With r2SCAN with half a core hole, we obtain for an O atom (of a hydroxyl; neighbours Zn at 1.91 Å (which has 3 O), Ga at 1.95 Å (4 O); H at 0.972 Å; 0.97 Å from the defect) at interstitial H (charge +1; as a hydroxyl; nearest metals Zn at 2.4 Å, Ga at 2.5 Å, Zn at 2.7 Å, Zn at 3.3 Å and Zn at 3.3 Å) in low-density non-crystalline InGaZnO4 (mass density 4.75 g/cm³) (broadened by 1 eV, energy scale aligned to the experimental peak of ZnO) (remark: not checked against measurements; a learned potential made the glass; includes a lasting rearrangement of the glass) a X-ray absorption cross-section σ at O K-edge peak 1 of 2 of 1.37 Mb and an O K-edge XAS peak cross-section (peak 2 of 2) of 0.56 Mb.
With HSE06 on r2SCAN geometries, we obtain for an O atom (bonded to 3 In; 3.27 Å from the defect) at interstitial H (charge +1; as a hydroxyl; nearest metals Zn at 2.5 Å, In at 2.6 Å, In at 2.6 Å, In at 3.0 Å and Zn at 3.2 Å) in amorphous ternary oxide containing indium and zinc in a mole ratio of 5 to 1 (remark: such values missed their lab check; a learned potential made the glass) a C_Q(¹⁷O) of 4.41 MHz.
Calculations on the reaction O-H* + InMe3 → O-InMe2* + CH4 (first ligand exchange) on hydroxylated α-Al2O3(0001) slab carrying 5.1 terminal OH and 5.1 bridging OH groups per square nanometre (lateral cell size 1.37 nm²) with r2SCAN+rVV10 (remark: this method missed its lab check on barriers) yield an activation energy from the adsorbed state of 0.53 eV, a barrier height measured from the separated reactants of -0.40 eV and an activation barrier for the reverse reaction, starting from the adsorbed products of 1.65 eV.
Calculations on tantalum incorporated on the zirconium sublattice neighboring gallium incorporated on the zirconium sublattice in monoclinic O2Zr (charge +1, spin 1/2, about C1 symmetry, nucleus: O with 3 Zr at 2.04 to 2.19 Å, 2.74 Å from the atom with the most spin) with PBEsol on HSE06 geometries (remark: a lower, rearranged state exists) yield an isotropic hyperfine interaction with the oxygen-17 nucleus of -6.86 MHz, an axial component of the ¹⁷O hyperfine tensor, (A∥ − A_iso)/2 of -12.9 MHz and an atomic spin population (Voronoi partitioning) of 0.083 electrons.
Calculations on Ruddlesden-Popper Sr5Hf4O13 (stress-free, space group Cmc21, the ideal Ruddlesden-Popper cell's axes a ≤ b) with GGA-PBEsol (remark: not checked against measurements) yield an average bond angle at the anions bridging octahedra of 157.2 degrees and a maximum angular distortion of the unit cell from 90° of 0.2 degrees.
Calculations on Li on Al's site next to a vacancy of N in wurtzite AlN [P63mc] (charge 0, spin 1/2, about Cs symmetry, nucleus: Al with 4 N at 1.86 to 1.91 Å, 3.0 Å from the atom with the most spin, mean of 2 alike) with HSE06 hybrid DFT (remark: rough, as it's sensitive to the k-mesh; the isotropic part lacks core polarization) yield a ²⁷Al principal hyperfine constant Aii (smallest in magnitude) of 9.92 MHz, a principal ²⁷Al hyperfine coupling of second-largest magnitude of 10.0 MHz and a ²⁷Al principal hyperfine constant Aii (largest in magnitude) of 12.4 MHz.
Calculations on an O atom (bonded to 2 In, 1 Ga and 1 Zn; 2.73 Å from the defect) at interstitial H (charge +1; as a hydroxyl; nearest metals In at 2.5 Å, Zn at 2.5 Å, Zn at 2.8 Å, In at 2.9 Å and In at 3.0 Å) in amorphous indium gallium zinc oxide with an atomic ratio of In:Ga:Zn = 3:2:1 with HSE06 on r2SCAN geometries (remark: such values missed their lab check; a learned potential made the glass) yield a C_Q(¹⁷O) of 2.71 MHz.
Calculations on the metal with the most spin at an O vacancy (charge +1) in amorphous ternary oxide containing indium and gallium in a mole ratio of 2 to 1 with LAK on r2SCAN geometries (remark: not checked against measurements; a learned potential made the glass; the isotropic part lacks core polarization; such forms are almost never the stable ones; most sites may ionize in a larger cell; some sites ionize in HSE06) yield an isotropic ⁶⁹Ga hyperfine coupling, mean over 7 sites where that is Ga of 1786 MHz, a lowest ⁶⁹Ga Fermi-contact hyperfine coupling across 7 sites where that is Ga of 1183 MHz, a maximum isotropic ⁶⁹Ga HFC over 7 sites where that is Ga of 2661 MHz and a scatter (1σ) of the isotropic ⁶⁹Ga hyperfine coupling over 7 sites where that is Ga of 542 MHz.
Calculations on a suspended (112)-oriented film, 0.68 nm in thickness, of tetragonal AsNb [I41md] (6-atomic-layer slab, asymmetric termination, ordered O adsorption on the Nb-terminated top side at a coverage of 3.2 × 10¹⁴ atoms/cm²) with PBEsol on rescaled r2SCAN geometries (remark: this method missed its lab check on elements' work functions) yield a mean work function φ (upper and lower surfaces) of 4.60 eV.
With HSE06 on r2SCAN geometries, we obtain for an O atom (bonded to 1 In and 2 Zn; to 1 In and 3 Zn without the defect; 3.26 Å from the defect) at interstitial H (charge -1; as a hydroxyl; nearest metals Zn at 2.3 Å, Zn at 2.4 Å, Zn at 2.5 Å, Zn at 2.5 Å and Zn at 2.5 Å) in amorphous ternary oxide containing indium and zinc in a mole ratio of 1 to 3 (remark: such values missed their lab check; a learned potential made the glass; it may ionize in a larger cell; metals trap two of the electrons, and in HSE06 such forms are almost never as stable as charge +1) a C_Q(¹⁷O) of 4.66 MHz.
With B3LYP-D4/C-PCM, we obtain for the third transition state in the aqueous cleavage of the Si-N bond of SiF2-NH in the ring SiF2NH(SiH2NH)3 (a cluster model of silicon nitride) by water (helped by H3PO4) (3 further explicit waters, etchant at 1 mol/L, associative path; at this point: Si-O forms) a Si–N distance to the leaving group of 1.867 angstrom, a magnitude of the unstable-mode frequency of 82 cm-1, a d(Si–O) of the forming bond of 2.851 angstrom and a bond angle between the attacking and departing groups of 168 degrees.
With harmonic transition-state theory on rev-vdW-DF2, we obtain for the reaction Mo(CH2CHCH2)Cp(CO)2* → Mo(CH2CCH2)Cp(CO)2* + H* on Mo(321) precovered with 10.8 H per nm² (lateral cell area: 1.67 nm²) (remark: this method missed its lab check on clean surfaces' barriers; the barrier may be too low, as DFT didn't follow the whole path; may be too fast, as any rise to the separated fragments isn't counted) a log₁₀ of the reaction probability per gas-surface collision at 300 °C, without blocking by the layer of 0.0.
With HSE06 hybrid DFT, we obtain for Fe on Ga's site next to Zn on Ga's site in beta-Ga2O3 [C2/m] (in its lowest form at each charge) (remark: the spin is unsure; not checked against measurements) a (1+/0) level relative to the valence band maximum of 0.65 eV, a pressure coefficient of the energy separation from the VBM up to the (+1/0) level of 15 meV/GPa and a pressure coefficient of EC − ε(+1/0) of 31 meV/GPa.
Calculations on the surface step H2O2* + Cl* → OOH* + HCl* on the (0001) face of cobalt with optB88-vdW//rev-vdW-DF2 (remark: the same calculation in rev-vdW-DF2 missed its lab check; only an estimate, as no saddle converged; a reactant or product has no intact minimum) yield a transition-state energy relative to the separately adsorbed reactants of 1.16 eV.
Calculations on an O atom (bonded to 1 In and 2 Ga; 3.91 Å from the defect) at interstitial H (charge -1; as a hydroxyl; nearest metals Zn at 2.4 Å, Zn at 2.5 Å, In at 2.6 Å, Ga at 2.9 Å and Ga at 3.3 Å) in amorphous indium gallium zinc oxide with an atomic ratio of In:Ga:Zn = 2:3:1 with r2SCAN meta-GGA (remark: such values missed their lab check; a learned potential made the glass; metals trap two of the electrons, and in HSE06 such forms are almost never as stable as charge +1; includes a lasting rearrangement of the glass) yield a C_Q(¹⁷O) of 5.97 MHz and a quadrupolar asymmetry parameter ηQ of 0.24.
With r2SCAN+rVV10, we obtain for a neutral S atom on Si's site in clean Si(001)-(2×1) (lateral cell area of 2.36 nm²) (remark: this method missed its lab check; includes a rearrangement of the surface; its electronic state is in doubt; the reference's carrier lies at the surface, so it depends on that one's depth) a ΔE(9→3) between dimer rows, negative when favorable of -0.22 eV.
Calculations on the reaction HCOOH* → HCO* + OH* on Rh(211) precovered with 1.7 acac per nm² (1.78 nm² cell, acac: acetylacetonate) with harmonic transition-state theory on rev-vdW-DF2 (remark: this method missed its lab check on clean surfaces' barriers; any barrier to entering the layer is left out) yield a log₁₀ of the reaction probability per gas-surface collision at 300 °C, without blocking by the layer of -0.5.
Calculations on C on Ge's site next to a vacancy of Ge in diamond-cubic Ge [Fd-3m] (in its lowest form at each charge) with HSE06 hybrid DFT (remark: the spin is unsure) yield a relaxation volume of the defect with charge 0 of -31.6 Å^3, a minimum dE_f/dε over defect orientations for biaxial tensile strain in the (001) plane, charge state 0 of 158 meV/%, a largest (most positive or least negative) strain derivative of the formation energy among defect orientations, (001) biaxial tension, q = 0 of 242 meV/%, a strain derivative of the defect formation energy for uniaxial stress along [110] (tensile strain positive), charge state 0, minimum over defect orientations of 15 meV/% and a maximum ∂E_form/∂ε over orientations, uniaxial tension along [110] with lateral relaxation, charge state 0 of 222 meV/%.
With DFT-LDA, we obtain for Y,V-codoped polar orthorhombic HfO2 (Pca2₁) with 6.25% Y and 6.25% V on the cation sites (zero stress, single Hf28Y2V2O64 SQS, homogeneous polarization switching via the tetragonal phase) (remark: not checked against measurements; the tetragonal structure is distorted) a ferroelectric switching energy barrier of 30.9 meV per formula unit, a ΔE(reversed − initial), same dopant site occupancy of -0.8 meV per formula unit and a half the switched polarization along c of 48.6 μC/cm².
With r2SCAN meta-GGA, we obtain for an O atom (of a hydroxyl; neighbours Zn at 2.01 Å (which has 4 O), Zn at 2.03 Å (4 O), Zn at 2.07 Å (4 O); H at 0.968 Å; 0.97 Å from the defect) at interstitial H (charge +1; as a hydroxyl; nearest metals Zn at 2.3 Å, Zn at 2.5 Å, Zn at 2.5 Å, Zn at 2.6 Å and Zn at 2.7 Å) in amorphous ternary oxide containing gallium and zinc in a mole ratio of 1 to 5 (remark: such values missed their lab check; a learned potential made the glass) a C_Q(¹⁷O) of -6.21 MHz and a quadrupolar asymmetry parameter ηQ of 0.12.
Calculations on an oxygen monovacancy neighboring carbon incorporated on the oxygen sublattice in alpha-quartz O2Si (spin state with total moment 2 μB for defect charge 0 and 1 μB for defect charge -1) with DD-r2SCAN (remark: the spin is unsure; such barriers missed their lab check, and real ones can be far lower) yield a height of the crossing point above the initial-state minimum in the configuration coordinate diagram, electron capture at q = 0 of 1.91 eV and a non-radiative electron-capture barrier by Marcus theory, starting from charge state 0 of 1.89 eV.
Calculations on a surface W atom (bonded to 10 W, and to I of the adsorbate; level with the adsorbate-free surface's top heavy atom; one of 2 alike) beside intact adsorbed EtI on bare W(110) slab (coverage 0.88 × 10¹⁴ cm⁻²) with r2SCAN+rVV10 (remark: at best metastable, as a reacted form is lower) yield a shortest W–W bond length of 2.71 angstrom, a longest W–W bond length of 3.19 angstrom and a r(W_surf–I_ads) of 2.81 angstrom.
With PBEsol ΔSCF on HSE06 geometries, we obtain for an O atom (bonded to 1 Si at 1.59 Å and 1 Ga at 1.81 Å with an angle of 137°; 3.1 Å from the defect's centre; 1.1 Å into the amorphous SiO2 from the interface) at interstitial H (charge -1; 1.1 Å into the β-Ga2O3 from the interface) in a stack of amorphous SiO2 on (-201) β-Ga2O3 (remark: atoms' shifts narrowly missed their lab check; one small model of the interface; includes a wider rearrangement of the stack; a lower structure may be missing) an O 1s chemical shift relative to the same atom in the absence of the defect of -2.09 eV, a contribution of initial-state effects to the oxygen 1s XPS shift compared with the same atom without the defect of -1.69 eV and a final-state relaxation contribution to the O 1s BE shift vs. the same atom with no defect of -0.40 eV.
With HSE06 hybrid DFT, we obtain for S on O's site next to Ti on Hf's site in monoclinic HfO2 [P21/c] (charge -2, spin 1, on the O site with 3 Hf at a mean 2.08 Å, about C1 symmetry, nucleus: O with 3 Hf at 2.10 to 2.15 Å and 1 Ti at 2.22 Å, 2.22 Å from the atom with the most spin) an isotropic hyperfine interaction with the oxygen-17 nucleus of 1.03 MHz, an axial component of the ¹⁷O hyperfine tensor, (A∥ − A_iso)/2 of 1.17 MHz, an atomic spin population (Voronoi partitioning) of 0.044 electrons and a Np↑ − Np↓ in the atom's PAW sphere of 0.007 electrons.
With r2SCAN meta-GGA, we obtain for an O atom (bonded to 4 Zn; 3.08 Å from the defect) at interstitial H (charge +1; as a hydroxyl; nearest metals Zn at 2.4 Å, In at 2.6 Å, In at 2.7 Å, Zn at 2.9 Å and Zn at 3.0 Å) in amorphous In-Ga-Zn oxide (In:Ga:Zn = 1:1:2) (remark: not checked against measurements; a learned potential made the glass; without the cell's charged background, about 0.2 eV higher per unit of positive charge; with the core hole its sign may differ) an initial-state ΔBE(O 1s) vs. the O mean in the defect-free film of 0.37 eV and a ΔEB(O 1s, initial state) with respect to the same site in the defect-free cell of 0.08 eV.
With DD-PBE0 on HSE06 geometries, we obtain for a substitutional platinum dopant in cubic C [Fd-3m] (charge +1, spin 1/2, about C3v symmetry, nucleus: C with 4 C at 1.52 to 1.55 Å, 5.45 Å from the atom with the most spin, mean of 3 alike) an A_iso(¹³C) of 10.8 MHz, an anisotropic ¹³C HFC A_aniso (A∥ = A_iso + 2A_aniso) of 1.36 MHz and an atomic spin population (Voronoi partitioning) of 0.010 electrons.
With r2SCAN+rVV10//rev-vdW-DF2, we obtain for CH2C(CH)CH2 adsorbed on Al-terminated Ni2Al3(10-11) (remark: the same calculation in rev-vdW-DF2 missed its lab check) a formation energy with CH4(g) and H2(g) as reference states of 3.18 eV.
With r2SCAN on HSE06 geometries, we obtain for tantalum incorporated on the hafnium sublattice neighboring gallium incorporated on the hafnium sublattice in ordered Hf0.5Zr0.5O2 [Pc] (polar orthorhombic phase, Hf and Zr in alternate (001) planes, charge -1, spin 1/2, about C1 symmetry, nucleus: Ta with 7 O at 1.98 to 2.33 Å, part of the defect and with the most spin) (remark: transition-metal guests' couplings missed their lab check; the orbital term is left out, and may be large; the isotropic part lacks core polarization; in a test radical the isotropic part was over 25% off the all-electron value) an axial component b of the ¹⁸¹Ta hyperfine tensor (A∥ = A_iso + 2b) of -61.4 MHz.
With r2SCAN meta-GGA, we obtain for O interstitial near the amorphous HfO2/amorphous InGa3Zn2O8 interface (in a-HfO2, 0.0 Å from interface 2, bonded to 2 O when q = +2 and to 2 Hf + 1 In + 1 Zn when q = -2) (remark: one site in one model; includes a wider rearrangement of the stack; the defect moves or rebonds away from this site; not converged with the cell's size; the same calculation in HSE06 missed its lab check) a U_eff (q = -1) of -0.30 eV.
With rev-vdW-DF2, we obtain for the SiH3 adsorbate on a CoSi(100) slab with Co/Si termination and 1.9 preadsorbed C5H5 per nm² (lateral cell area: 1.56 nm²) (remark: this method missed its lab check on clean surfaces) a formation energy with SiH4(g) and H2(g) as reference states of -1.29 eV.
With r2SCAN meta-GGA, we obtain for a Ga atom (bonded to 5 O at 1.89 to 1.97 Å) in amorphous indium gallium zinc oxide with an atomic ratio of In:Ga:Zn = 1:3:6 (no defects, quench #5) (remark: such values missed their lab check; a learned potential made the glass) a ⁷¹Ga QCC (C_Q) of -13.3 MHz and a quadrupolar asymmetry parameter ηQ of 0.73.
Calculations on F_O-doped TiO2 anatase (I41/amd) at 0.781% O-site occupancy (4.6×10^20 cm^-3) (periodic neutral impurities, r2SCAN lattice of the undoped host, spin-orbit coupling neglected) with TASK on r2SCAN geometries (remark: the same calculation in HSE06 missed its lab check) yield a Fermi energy referenced to the VBM of 3.237 eV, an electron optical mass of 0.831 m₀ and a plasma energy Ep without background dielectric screening of 0.871 eV.